Computed values

When orthorhombic Co3Mo3Ta2 (Amm2) is calculated with DFT-PBEsol, the mean density of states in a window of roughly ±0.2 eV centred on E_F is 1.232 states/eV per atom.

We ran LAK on hexagonal SbVAs2Cl2 (P-6m2) (remark: doubtful) and found that its mean density of states in a window of roughly ±0.2 eV centred on E_F is 0.232 states/eV per atom and its spin polarisation of the electronic states near the Fermi level is 47.82 %.

When rhombohedral Si5C3Ge2 (R3m) (+3% biaxial strain in (0001), no Poisson relaxation) is calculated with GFN1-xTB (tight binding) (remark: doubtful: it relaxed to a cell whose proportions differ from the given one's by over 8%), the mean density of states in a window of roughly ±0.2 eV centred on E_F is 0.057 states/eV per atom, the ΔE vs. the undeformed cell is 20.78 meV per atom and the avg. in-plane stress (+ = tension) is 7.007 GPa.

We ran DFT-PBEsol on cubic Fe2Th (Fd-3m) and found that its mean density of states in a window of roughly ±0.2 eV centred on E_F is 1.333 states/eV per atom, its spin polarisation of the electronic states near the Fermi level is -52.95 % and its maximum site-projected spin moment is 1.664 Bohr magnetons.